Fe5IrSi2 (P-4m2) / vdW-DF-cx / density of electronic states g(E) within roughly 0.2 eV on either side of the Fermi level: 0.573 states/eV per atom / spin polarization P close to the Fermi level: -1.96 % / highest spin magnetic moment among all atomic sites: 2.554 Bohr magnetons
NbSnPtS6 (P3m1), +2.25% shear strain between [1-100] and [11-20] / DFT-HSE06 / density of electronic states g(E) within roughly 0.2 eV on either side of the Fermi level: 0.181 states/eV per atom
SnV2S5Te (P3m1), +0.5% equibiaxial strain in (0001) / rev-vdW-DF2 / density of electronic states g(E) within roughly 0.2 eV on either side of the Fermi level: 0.505 states/eV per atom / spin polarization P close to the Fermi level: -52.61 % / highest spin magnetic moment among all atomic sites: 0.709 Bohr magnetons / strain energy: 0.547 meV/atom / ⟨σ∥⟩ (tension positive): 0.867 GPa
CrCo2Sn (Fm-3m) / HLE17 / density of electronic states g(E) within roughly 0.2 eV on either side of the Fermi level: 0.684 states/eV per atom / average Fermi velocity: 2.918 10⁵ m/s / spin polarization P close to the Fermi level: 18.76 % / highest spin magnetic moment among all atomic sites: 3.435 Bohr magnetons
Sn3S (Pmm2) / DFT-PBEsol (remark: doubtful) / density of electronic states g(E) within roughly 0.2 eV on either side of the Fermi level: 0.399 states/eV per atom / average Fermi velocity: 6.972 10⁵ m/s
SrZn2Sb2 (P-3m1), +2.4% [1-100] uniaxial strain, lateral dimensions fixed / DFT-PBEsol / density of electronic states g(E) within roughly 0.2 eV on either side of the Fermi level: 0.054 states/eV per atom / strain energy: 4.089 meV/atom / axial stress under uniaxial loading (tensile positive): 2.165 GPa
MoRh8 (I4/mmm), -2% biaxial strain in the (001) plane / AM05 / density of electronic states g(E) within roughly 0.2 eV on either side of the Fermi level: 1.024 states/eV per atom
FeCoPtMn5 (Pmm2), at the lattice parameters of FeCoPtNi5 / AM05 (remark: doubtful) / density of electronic states g(E) within roughly 0.2 eV on either side of the Fermi level: 1.322 states/eV per atom / spin polarization P close to the Fermi level: 7.80 % / highest spin magnetic moment among all atomic sites: 1.568 Bohr magnetons
Cs2NbBr4I2 (I4/mmm) / SOGGA / density of electronic states g(E) within roughly 0.2 eV on either side of the Fermi level: 1.020 states/eV per atom
MgCoZn2O6 (R3), at 5 GPa / WC (remark: doubtful: the average over energy may be far from the value at the Fermi level itself, and can even change the other way) / density of electronic states g(E) within roughly 0.2 eV on either side of the Fermi level: 0.459 states/eV per atom / spin polarization P close to the Fermi level: -60.38 %
Ag2CeN2 (P-3m1), under biaxial strain of +2.4% in the (0001) plane, other dimensions fixed / optB88-vdW / density of electronic states g(E) within roughly 0.2 eV on either side of the Fermi level: 0.170 states/eV per atom
W2MoPt (R-3m) / DFT-r2SCAN / density of electronic states g(E) within roughly 0.2 eV on either side of the Fermi level: 0.805 states/eV per atom / average Fermi velocity: 4.465 10⁵ m/s